Simulation summary

Ba2SiGeTe6 (P-1), ordered P-1 structure with 100% unlike-atom pairs / DFT-r2SCAN / density: 4.971 g/cm³ / mean distance to the nearest neighbour: 2.735 Å / lattice constant a: 9.692 Å / lattice constant b: 9.820 Å / lattice constant c: 10.14 Å